Simulation summary

Within r²SCAN+rVV10, atomic H adsorbed on hydroxylated monoclinic HfO2(-111), with 2.3 terminal OH, 2.3 bridging OH and 2.3 H2O per nm² (coverage 0.76 per nm²) is found to have a shortest bond from adsorbate H to surface O of 0.98 Å.